Calculated properties

Compound, Symmetry, Case, Functional, Remark, Result, measured
calcium tantalum oxide (CaTaO3), "Pnma, #62", (111) slab, r2SCAN, -, specific surface energy 1.13 J/m2, -
La5YO14N2, "P-1, #2", -, r2SCAN, -, V/N 16.0 Å^3/atom, -
Zn2SiO5, "Imm2, #44", (211) slab, r2SCAN, may be polar, specific surface energy 1.06 J/m2, -
copper gold aluminum oxide (CuAuAl2O4), "P-6m2, #187", -, r2SCAN, -, bulk modulus 192 GPa, -
gadolinium niobate, "I4_1/amd, #141", -, r2SCAN, -, V/N 15.0 Å^3/atom, -
SnBa3Si2O8, "P-3m1, #164", -, r2SCAN, -, ΔHf -2.87 eV/atom, -
cadmium beryllium telluride (CdBeTe2), "I-42d, #122", -, G0W0 with spin-orbit coupling, -, calculated bandgap energy 2.77 eV, -
SrO2, I4/mmm, -, MS2, -, ΔHf -2.01 eV/atom, formation enthalpy = -640 kJ/mol (298 K)
magnesium tin oxide (Mg2Sn3O8), "P6_3mc, #186", (10-10) slab, r2SCAN, -, specific surface energy 1.46 J/m2, -
Na2Se2O5, "P2_1/m, #11", -, r2SCAN, -, ΔHf -1.32 eV/atom, "Na2Se2O5 (phase not stated): formation enthalpy = -1219.6 kJ/mol (298.15 K, solution calorimetry)"
zinc beryllium sulfide (Zn3BeS4), "P-43m, #215", -, HSE06, -, calculated bandgap energy 4.08 eV, -
BiSc4Te3, I4/mmm, (100) surface, r2SCAN, -, r2SCAN molecular adsorption energy of NH3 -1.00 eV, -
W6NbMnSr24N32, "P1, #1", -, r2SCANh, -, ΔHf -1.06 eV/atom, -
LaNiIrGa2 intermetallic, "P4/nmm, #129", -, r2SCAN, -, V/N 18.2 Å^3/atom, -
HfNi3 intermetallic, "I4/mmm, #139", -, r2SCAN, -, bulk modulus 196 GPa, -
LiHg33Ga3Se36, P31m, -, r2SCAN+rVV10, -, ΔHf -0.26 eV/atom, -
InSb3Se6, "P2_1/m, #11", -, HSE06, -, calculated bandgap energy 0.64 eV, -
hafnium cobalt silicide (Hf3CoSi3), "C2/m, #12", (100) slab, r2SCAN, -, workfunction 3.80 eV, -
CaGa2Te4, I-4, -, HSE06, -, calculated bandgap energy 2.34 eV, -
Hg2H3F3O2, "P2_1, #4", -, r2SCAN+rVV10, -, modulus of elasticity in shear 13 GPa; Young's modulus 35 GPa, -
ErPt5Al2, I4/mmm, -, r2SCAN, -, V/N 15.6 Å^3/atom, -
cesium scandium sulfide (CsScS2), "C2/c, #15", -, r2SCAN, -, bulk modulus 24 GPa, -
CdAl2SeS3, Pnma, (001) surface, r2SCAN+rVV10, -, specific surface energy 0.21 J/m2, -
Sn2Ru8Fe2Ti5Si3, "C2/m, #12", -, r2SCAN+rVV10, -, magnetic moment 0.00 Bohr magnetons per atom, -
LiCd3InS5, Pm, -, r2SCAN+rVV10, -, bulk modulus 40 GPa, -
PdSiS, Pca21, interstitial H, "r2SCAN+rVV10, against HSE06's band edges", -, H⁺ interstitial formation energy at the valence band edge 0.78 eV, -
Ba2PdGaO2, P4/nmm, -, r2SCAN, -, ρ 6.67 g/cm^3; E_hull (compound itself excluded from the hull) 56 meV atom⁻¹; cohesive energy of the solid 4.79 eV/atom; DOS at EF 0.14 per eV per atom, -
Sc3Si2S, "Pmmn, #59", (001) slab, r2SCAN, -, workfunction 3.25 eV, -
scandium bismuth oxide (Sc9Bi5O5), "P4/n, #85", -, r2SCAN+rVV10, -, bulk modulus 89 GPa, -
Pt2Zn intermetallic, "P2/m, #10", (112) slab, r2SCAN, -, specific surface energy 1.56 J/m2, -
Bi2TeO6, "Aea2, #41", elements: metals, HSE06, -, lowest formation energy of an AB + BA antisite defect pair 1.79 eV, -
mercury iridium sulfide (HgIr2S5), "C2/m, #12", -, r2SCAN, -, ρ 7.48 g/cm^3; E_hull (compound itself excluded from the hull) 52 meV atom⁻¹; cohesive energy of the solid 4.08 eV/atom, -